Calculated properties

HSE06 hybrid DFT run on In3GaAs2NSb [Cm] (remark: doubtful: it includes the strain energy of another functional's geometry) finished: energy of mixing from In3GaAs3Sb and In3GaN3Sb in the Cm structure = 144.9 meV/atom